Simulation summary

With r2SCAN+rVV10, we obtain for As2 Cd1 [No. 98] a share of the lattice thermal conductivity in r2SCAN with dispersion forces at 300 K that is left in grains of 50 nm of 50 %.